Computed values

Zr3Zn (Pm-3m) by DFT-PBEsol -> magnetic moment 0.0 μB per atom
Mn4AsTe2 (I4/mmm) by DFT (r2SCAN) -> density 5.28 g/cm³, energy above competing phases 56 meV/atom, cohesive energy 3.35 eV/atom, states at Fermi level 0.36 per eV per atom
K2RuSnH6 (Fm-3m) by DFT (r2SCAN) -> shear modulus 36 GPa, Young's modulus 87 GPa
AlWO4 (C2/m) by hybrid DFT (HSE06) -> computed least direct gap 2.39 eV